Calculations on a Cl atom (bonded to 3 Ru of the surface) of reacted SiMe2Cl2 (split into C2H6ClSi (on Ru) and Cl (on Ru)) on adsorbate-free Ru (0001) facet (adsorbed at an areal density of 0.99/nm²) with r2SCAN+rVV10 (remark: other products may be lower) yield a shortest bond length Cl-Ru (to the surface) of 2.46 Å, a longest bond length Cl-Ru (to the surface) of 2.49 Å and a height above the adsorbate-free surface's top heavy atom of 1.9 Å.